Computed values

low-density amorphous InGaZnO₄ (5.53 g/cm³), In atom (neighbours O at 2.03, 2.09, 2.21 and 2.22 Å; nearest metal In at 3.04 Å; 2.26 Å from the defect) at an O vacancy (charge +1; the missing O was bonded to 4 In; nearest metals In at 2.2 Å, In at 2.3 Å, In at 2.5 Å, In at 2.5 Å and Ga at 3.5 Å); LAK on r²SCAN geometries (remark: a learned potential made the glass; this form is never the stable one in HSE06); atomic s spin population ρ_s in the PAW sphere 0.052 electrons; p-projected spin density integrated over the atomic PAW sphere 0.045 electrons; spin-up minus spin-down d occupation in the atom's PAW sphere 0.009 electrons
zirconium at the coincidence-lattice interface of copper (111) with the nitrogen-terminated (0001) face of WC-type TaN, areal solute density 1/0.66 nm⁻², commensurate 4:3 surface cells, θ = 30°, ε(TaN) = -0.6%, -0.6%; DFT-PBEsol (remark: the same calculation in r2SCAN missed its lab check; an idealized interface, with no sites tried inside the TaN; the two sides sheared, so it depends on the coverage; the fracture surfaces are metastable); ΔW_sep per solute atom (Rice-Wang), solute on the Cu fracture surface, negative for embrittlement 2.68 eV
AuAl (P21/m), Al on Au's site paired with interstitial Au, lowest such form found, cell with β = 92°; r²SCAN + dilute-defect thermodynamics with r²SCAN vibrations (remark: not checked against measurements); log10 of the equilibrium defect concentration per lattice site at 400 °C in the stoichiometric crystal -13.3; log10 of the equilibrium defect concentration per lattice site at 400 °C with 0.2 at.% excess Al -11.5; log10 of the equilibrium defect concentration per lattice site at 400 °C with 0.2 at.% excess Au -15.7
wurtzite-structure Zn₀.₆₇Mg₀.₃₃O with 8.33% cation-site occupancy by lanthanum and 4.17% charge-compensating metal-site vacancies, no applied stress, one SQS realization with cell contents Zn₂₆Mg₁₆La₄O₄₈, uniformly poled (one domain); DFT-PBEsol (remark: not checked against measurements); C11 149 GPa; C12 84 GPa; C13 75 GPa; C33 139 GPa; C44 33 GPa
aqueous conversion of [Ru(C2HO4)(H2O)5]²⁺ (octahedral, doublet, ligand bound by 1 carboxyl O, protonated at carboxyl O) to [Ru(C2HO4)(H2O)4]²⁺ (octahedral, doublet, ligand bound by 2 carboxyl O, protonated at carboxyl O), balanced by liquid water; ligand, in any protonation state: oxalate; ωB97M-V/SMD//B3LYP-D4 with no outer waters (remark: not checked against measurements); change in standard Gibbs free energy at 25 °C -1.3 kJ mol⁻¹
amorphous Si₃N₄ with surface densities of 4.3 NH₂ and 4.3 NH per nm², reaction [C5H9O2]* + Mo(CO)6 → [C5H9O2]Mo(CO)5* + CO at a full inhibitor layer of pivalic acid (bound by tBuCOOH + NH2* → C5H9O2* + NH3; 3.4 per nm²), 10 Pa gas pressure, 1.16 nm² cell; transition-state theory on rev-vdW-DF2//r²SCAN+rVV10 (remark: not checked against measurements; from a constrained structure, not a true saddle; its edge-sharing tetrahedra may be unusually reactive; one patch of a glass that a learned potential made; the slab has a lower form; with estimated vibrations); E_a(from adsorbed state, 250 °C) in the Arrhenius rate law 1.88 eV; log10 of the surface reaction rate constant relative to the adsorbed state, k in s⁻¹, T = 250 °C -5.9; log10 k_r (reverse reaction, k_r in s⁻¹) at 250 °C 12.5; log10 of the reactive sticking probability at 250 °C -20.4
bond-breaking step that turns adsorbed CH₂NH into adsorbed CHNH plus hydrogen adatom on Co/Si-terminated CoSi₂(110); rev-vdW-DF2 (remark: not checked against measurements); reaction energy relative to isolated adsorbed species, without coadsorbate interactions 0.21 eV
platinum (Fm-3m, cubic), substrate-free layer, 1.36 nm thick, parallel to the (111) plane, at 300 K, for charge transport in the [10-1] direction in a slab of 6 atomic planes; r²SCAN on rescaled PBEsol geometries (remark: not checked against measurements); ballistic conductance normalised to width 31.3 G₀/nm; ballistic conductance per unit area 1.78 ×10¹⁵ S/m²; Sharvin conductance per unit area relative to the bulk value 0.874; conductivity relative to bulk at the same constant relaxation time 0.753
gas-phase reaction TaBr5 + HF → TaFBr4 + HBr; transition-state theory on r²SCAN-D4//PBE0-D3(BJ) (remark: not checked against measurements; the reactants first form a complex; the barrier from the reactants' complex may be much higher); log10 of the effective first-order rate constant in s⁻¹ for 100 Pa of coreactant at 200 °C 4.2; log10 of the effective first-order rate constant in s⁻¹ for 100 Pa of coreactant at 300 °C 4.0; log10 of the effective first-order rate constant in s⁻¹ for 100 Pa of coreactant at 400 °C 3.9
LiRhIn2 (Fm-3m); DFT-r2SCAN (remark: not checked against measurements); total Fermi surface area, summed over both spins 32.3 Å⁻²; ⟨v_F⟩ 9.88 ×10⁵ m/s; Fermi-level DOS per atom 0.350 states/(eV atom)
the gas-phase dissociative electron attachment e⁻ + SiH2ClI → SiH2I + Cl⁻; B2GP-PLYP-D3(BJ)//ωB97X-D3(BJ) (remark: not checked against measurements); thermochemical threshold at 0 K 1.00 eV
dihafnium silicide (I4/mcm, tetragonal), off-stoichiometric, +0.2 at.% Si; r²SCAN + transition-state theory with r²SCAN vibrations (remark: this method missed its lab check on diffusion in compounds; a lower path may exist); in-plane (basal) diffusion activation energy Q of Si at 300 °C (net atomic transport, not tracer) 4.51 eV; lg(D_⊥c/(cm²/s)) of Si, net-transport non-tracer diffusivity, T = 100 °C -62.5; lg(D_⊥c/(cm²/s)) of Si, net-transport non-tracer diffusivity, T = 300 °C -41.3; lg(D_⊥c/(cm²/s)) of Si, net-transport non-tracer diffusivity, T = 400 °C -35.4; basal-plane Arrhenius prefactor of the net-transport diffusivity of Si, not tracer 0.02 cm²/s; activation volume for Si diffusion perpendicular to the c axis, net transport rather than tracer 0.37 atomic volumes